Calculated properties

[LDA] tetragonal CsRbCdZrO4 (I-4) (remark: doubtful: the cell and its end members may not have kept one structure): enthalpy of mixing ΔH_mix from the I-4 end members Rb2CdZrO4 and Cs2CdZrO4 = 16.18 meV/atom